Simulation summary

bare a-HfO2, bis(cyclopentadienyl)ruthenium adsorbed, 1.19 nm² supercell by rev-vdW-DF2//r2SCAN+rVV10 (remark: this method missed its lab check on desorption; one patch of a glass that a learned potential made) -> adsorption energy for molecular (undissociated) adsorption, negative if favourable -0.96 eV